DFT results

Compound, System, Theory, Remark, EB − ⟨EB⟩ for Si 2p (average taken inside the Si layer) [eV]
(110) silicon with a nitrided SiO2 dielectric, Si atom (bonded to 2 O at 1.60 to 1.61 Å and 2 N at 1.69 to 1.73 Å; 0.8 Å into the amorphous SiO2 from the interface) in a stack, HSE06 ΔSCF, atoms' shifts narrowly missed their lab check; one small model of the interface; the frozen core made Si's shifts 12% too large in test molecules; includes this model's interface dipole, 2.43